Calculated properties

formula  symmetry  method  modulus of elasticity in shear [GPa]  E-modulus [GPa]  experimental value
AuCoO2  P6_3/mmc, #194  r2SCAN+U  77  206  -
Ge6Os7Sc4  Im-3m, #229  r²SCAN  92  239  -
O2Zr  P-3m1, #164  r2SCAN+rVV10  41  104  O2Zr (monoclinic, P21/c): shear modulus = 97 GPa (polycrystal, extrapolated to zero porosity); O2Zr (phase not stated): Young's modulus = 190 GPa (298 K)
AgCsTe  Pmma, #51  r²SCAN  6  16  -
Ga4LiRh8Sc3  Pm-3m, #221  r²SCAN  85  220  -
3R β-CuSCN  R3m  r²SCAN  17  45  -
CoFe4Ga2  R-3m, #166  r²SCAN  65  170  -
LaCoAl  P4/nmm  r²SCAN  24  64  -
As4Ga2SiZn  P-42m, #111  r2SCAN+rVV10  48  119  -
DAG (Al5Dy3O12)  -  r²SCAN  115  287  -
Mn3MoO6  R-3, #148  r2SCAN+U  50  134  -
CoCuHfSn  F-43m, #216  r²SCAN  48.3  131  -
Si2W  Fddd, #70  r²SCAN  193  455  Si2W (I4/mmm): shear modulus = 204 GPa, Young's modulus = 468 GPa
Lu2HfO5  Pnma  r²SCAN  73  189  -
O3TlU  Pm-3m, #221  r²SCAN  64  169  -
L10 AlMn  -  r²SCAN  83  193  -